Simulation summary

When N substituting for O, with H added, near the a-SiO2/a-InGaZnO4 interface (z = 1.3 Å into amorphous InGaZnO4, with z = 0 at interface 1) is calculated with HSE06 (remark: one site in one model; a metastable level; the glass itself may hold the carrier; the passivant doesn't stay bonded at the defect; includes a wider rearrangement of the stack; an unsure charge correction; this method missed its lab check), the +6/+5 CTL referenced to the VBM of amorphous InGaZnO4 is 2.51 eV.
When an O-vacancy defect with NH added, near the a-Al2O3/a-InGaZnO4 heterointerface (z = 6.4 Å into amorphous InGaZnO4, with z = 0 at interface 1) is calculated with HISS (remark: one site in one model; a metastable level in HSE06; the passivant doesn't stay bonded at the defect; the defect moves or rebonds away from this site; includes a wider rearrangement of the stack; an unsure charge correction; its depth differs with its charge; the same calculation in HSE06 missed its lab check), the +6/+5 CTL referenced to the VBM of amorphous InGaZnO4 is 1.57 eV.
When O interstitial near the amorphous HfO2/amorphous InGaZnO4 interface (0.8 Å inside amorphous HfO2 from interface 2, 1×Hf + 1×In + 1×O bonding in charge state 0, 3×Hf + 1×In in charge state -2) is calculated with HSE06 (remark: one site in one model; not converged with the cell's size; this method missed its lab check), the 0/-2 CTL referenced to the VBM of amorphous InGaZnO4 is 2.22 eV, the E_C − E_t (0/-2, a-InGaZnO4) is 0.40 eV, the 0/-2 CTL referenced to the VBM of amorphous HfO2 is 1.71 eV and the E_C − E_t (0/-2, a-HfO2) is 3.84 eV.